formula & symmetry & system & method & remark & surface energy [J/m²] \\
\hline
Bi2GeTe4 & R-3m & (0001) surface & r2SCAN+rVV10 & - & 0.1 \\
Fr4Sr3CaBi4 & Pm & (100) surface & r2SCAN+rVV10 & - & 0.4 \\
Cu₂S₂Sr & I4₁/amd, #141 & (100) facet & DFT-r2SCAN & - & 0.4 \\
BrCl₂Fe & C2/c, #15 & (201̄) facet & r2SCAN+U+rVV10 & - & 0.2 \\
B₂LuRu₃ & P6/mmm, #191 & (112̄1) facet & DFT-r2SCAN & - & 2.3 \\
B₃KN₆Pb₄ & Im3̄m, #229 & (110) facet & DFT-r2SCAN & perhaps lowered by a distortion & 0.2 \\
Hf3GeC2 & R-3m & (10-17) surface & DFT-r2SCAN & - & 2.1 \\
HfNiSi & Pnma, #62 & (101) facet, ISPIN = 1 & DFT-r2SCAN & - & 2.3 \\
hexagonal MnPtGa & P63/mmc & (0001) surface & DFT-r2SCAN & - & 1.2 \\
AlCo₂Mn₅ & P4/nmm, #129 & (001) facet & DFT-r2SCAN & - & 1.8 \\
Be₂GeO₄ & I4̄2d, #122 & (101) facet & DFT-r2SCAN & - & 1.3 \\
AgCs & Pm3̄m, #221 & (221) facet & DFT-r2SCAN & - & 0.2 \\
Al₂GaO₆Sc & Cm, #8 & (010) facet & DFT-r2SCAN & - & 1.9 \\
MnIrSi & Pnma & (102) surface & DFT-r2SCAN & - & 2.1 \\
hexagonal Mn5Ge3 & P63/mcm & (11-22) surface & DFT-PBEsol & - & 1.7 \\
Ba₂Sb₂Zn & Ibam, #72 & (130) facet & DFT-r2SCAN & - & 0.5 \\
beta-KSiH3 & Pnma & (101) surface & DFT-r2SCAN & - & 0.2 \\
BaSn₂ & P3̄m1, #164 & (101̄1) facet & DFT-r2SCAN & - & 0.6 \\
O₄SeTe & Ima2, #46 & (011) facet & DFT-r2SCAN & - & 0.5 \\
Ti3MoMn6Al2 & P3m1 & (20-21) surface & DFT-r2SCAN & - & 2.2 \\
SbTeBr & Pnma & (201) surface & r2SCAN+rVV10 & - & 0.2 \\
ClF₅ & Cmc2₁, #36 & (221) facet & DFT-r2SCAN & - & 0.0 \\
FeO₄V₂ & Fd3̄m, #227 & (001) facet & r2SCAN+rVV10 & may be polar & 1.6 \\
ScNiAs & F-43m & (100) surface, no spin & DFT-r2SCAN & may be polar & 1.6 \\